Computed values

Cr5Si2Ti [P-4m2]; RPA@r²SCAN; E_f: -0.3 eV/atom
Br3CsZn [C2/m], (110) slab, 7.7 Å film; HSE12s; electron affinity: 2.2 eV